Calculated properties

monoclinic Mn₂KO₄ (No. 12) / DFT-PBE / volume: 13 Å3/atom
double perovskite TaLuBa₂O₆, compare: mixture / RPBE against the same mixture / RPBE formation energy with respect to the mixture of competing phases: -36 meV/atom
monoclinic ordered LaHf₀.₅Ti₀.₅O₃ (No. 14) / DFT-r2SCAN / mass density: 7.42 g/cm3 / E_hull (compound itself excluded from the hull): 74 meV/atom / crystal binding energy relative to isolated atoms: 7.13 eV/atom
hexagonal Mn₂KH₅ (No. 189) / DFT-r2SCAN / largest altermagnetic band splitting: 0.00 eV / mean altermagnetic band splitting: 0.000 eV / E(lowest non-altermagnetic order) − E(lowest altermagnetic order): 12.4 meV per magnetic atom
monoclinic AlPuO₂(OH)₄·2H₂O (No. 5) / r2SCAN+rVV10 / E_form: -1.7 eV/atom
hexagonal BeNb₂GdB₅ (No. 194) / DFT-r2SCAN / E_form: -0.7 eV/atom
LuCr2Al4 (I4/mmm) / DFT-r2SCAN / volume: 17 Å3/atom
Ga3AsSe3 (Cm) / r2SCAN+rVV10 / E_form: -0.6 eV/atom